Computed values

[HSE06 ΔSCF on r2SCAN geometries] InGaZnO₄ with an amorphous structure, hydroxyl's O at interstitial H (charge +1) (remark: a learned potential made the glass; some sites aren't minima in HSE06; some sites include a lasting rearrangement of the glass): O 1s XPS BE shift variability between sites (1 SD, n = 66) = 0.45 eV
[HSE06 ΔSCF on r2SCAN geometries] non-crystalline In–Ga–Zn oxide with [In]:[Ga]:[Zn] = 3:1:2, O atom (of those within 4 Å) whose 1s level changes most at interstitial H (charge -1) (remark: not checked against measurements; a learned potential made the glass; some sites aren't minima in HSE06; some sites include a lasting rearrangement of the glass; most sites probably have a lower form): O 1s XPS BE shift variability between sites (1 SD, n = 28) = 0.34 eV